DFT results

With PET-OMat-S (machine-learned potential), we obtain for ordered W0.5Mo0.5O3 [Pmm2, no. 25] a lowest optical phonon at the zone centre (negative if imaginary) of -278.1 cm⁻¹.
With PET-OMat-S (machine-learned potential), we obtain for SnFe4Ti2C [P4/mmm, no. 123] a volume of 11.9 Å³ per atom.
With GGA-PBE, we obtain for CoPt2NiSi4 [Pm] (+4.5% biaxial strain in the (001) plane) a density of states within about 0.2 eV of the Fermi level of 0.335 states/eV per atom, an energy relative to the unstrained cell of 45.88 meV/atom and a mean in-plane stress, positive in tension of 10.76 GPa.
With HSE06@PBE, we obtain for SnMgO2 [Pmm2, no. 25] (in the CdSnO2 lattice) a theoretical smallest direct gap of 2.434 eV.
With PET-OMAD-S (machine-learned potential), we obtain for Ga2ScYN4 [Cm, no. 8] (remark: without LO-TO splitting) a highest zone-center phonon of 636 cm⁻¹.
Calculations on WSSe [P-3m1, no. 164] with rVV10 yield a volume of 20.0 Å³ per atom.
With r²SCAN, we obtain for AlNi2Mo [Fm-3m, no. 225] (remark: without LO-TO splitting) a highest zone-center phonon of 312 cm⁻¹.
Calculations on ordered HfSiSe0.5S0.5 [P4mm, no. 99] with rev-vdW-DF2 (remark: without LO-TO splitting) yield a highest zone-center phonon of 339 cm⁻¹.